Simulation summary

Ti5Ge2Si3 (P2/m), at 1.5 GPa
functional: r2SCAN meta-GGA
remark: doubtful
D(E) averaged from about 0.2 eV below to about 0.2 eV above E_F: 0.484 states/eV per atom

Ca3 In1 N1 Sb2 (Immm)
functional: HSE06 hybrid DFT
D(E) averaged from about 0.2 eV below to about 0.2 eV above E_F: 0.050 states/eV per atom

Mo2 Nb1 Si2 V3 (Pmm2), uniaxial [010] strain of +1.5%, laterally clamped
functional: DFT (PBEsol)
D(E) averaged from about 0.2 eV below to about 0.2 eV above E_F: 0.688 states/eV per atom
E_strained − E_unstrained: 4.067 meV/atom
uniaxial normal stress (compression negative): 6.050 GPa

Cr3 Os1 (Pm3̄n)
functional: DFT (PBEsol)
remark: doubtful: the average over energy may be far from the value at the Fermi level itself, and can even change the other way
D(E) averaged from about 0.2 eV below to about 0.2 eV above E_F: 1.331 states/eV per atom

B4 Ti3 V1 (Cm)
functional: DFT (PBEsol)
D(E) averaged from about 0.2 eV below to about 0.2 eV above E_F: 0.488 states/eV per atom

In1 N1 Ti2 (R3m), (112̄0)-plane biaxial strain: -1.5%
functional: DFT (PBEsol)
D(E) averaged from about 0.2 eV below to about 0.2 eV above E_F: 0.572 states/eV per atom
average v_F: 2.670 10⁵ m/s
E_strained − E_unstrained: 6.360 meV/atom
average in-plane stress (tensile positive): -4.826 GPa

C1 Si1 (P4̄m2)
functional: GFN1-xTB (tight binding)
D(E) averaged from about 0.2 eV below to about 0.2 eV above E_F: 0.344 states/eV per atom

As1 C2 Mn4 Si1 (P6̄m2)
functional: HSE06 hybrid DFT
remark: not the ground state
D(E) averaged from about 0.2 eV below to about 0.2 eV above E_F: 0.433 states/eV per atom
electron spin polarization in an energy window around E_F: 6.03 %
largest local spin magnetic moment μ_spin: 3.617 μB

Au2 In1 Sn1 (Pmmn), initial space group P21/m
functional: optB88-vdW
D(E) averaged from about 0.2 eV below to about 0.2 eV above E_F: 0.323 states/eV per atom

B4 Mn1 (Pnnm), under uniaxial strain of +0.75% in the [100] direction
functional: DFT (PBEsol)
D(E) averaged from about 0.2 eV below to about 0.2 eV above E_F: 0.198 states/eV per atom
electron spin polarization in an energy window around E_F: -11.48 %
largest local spin magnetic moment μ_spin: 0.531 μB
E_strained − E_unstrained: 0.459 meV/atom
uniaxial normal stress (compression negative): 3.660 GPa

Hf1 Mo2 N4 V1 (P3m1)
functional: DFT (PBEsol)
remark: doubtful: the average over energy may be far from the value at the Fermi level itself, and can even change the other way
D(E) averaged from about 0.2 eV below to about 0.2 eV above E_F: 0.444 states/eV per atom

Fe1 Rh4 Sn1 Zn2 (P4/mmm)
functional: v2-sregTM
D(E) averaged from about 0.2 eV below to about 0.2 eV above E_F: 0.208 states/eV per atom
electron spin polarization in an energy window around E_F: -12.77 %
largest local spin magnetic moment μ_spin: 3.248 μB